AgCdAlTe3 [Cm], (010) surface, 4.4 Å film | r2SCAN+D4 | electron affinity: 3.1 eV